Calculated properties

[BEEF-vdW] Y4PtZn2Al in R-3m, (11-20) surface, 12.4 Å film: work function φ = 3.7 eV
[HISS] Sc2InGaN4 in Pmmm: calculated widest gap in the density of states around E_F = 1.904 eV, calculated electronic gap between occupied and empty levels = 1.904 eV